DFT results

| Crystal | Space group | Method | Remark | Alloy formation enthalpy from the R3m parent compounds Bi₂Sb₂Se₃Te₃ and Bi₂Sb₂Se₃S₃ [meV/atom] |
|---|---|---|---|---|
| Bi₄Sb₄Se₆Te₅S | Pm | PBEsol+D3 | doubtful: it includes the strain energy of another functional's geometry | -3.187 |
| Bi4Sb4Se6TeS5 | Pm | PBEsol+D3 | doubtful: it includes the strain energy of another functional's geometry | 5.569 |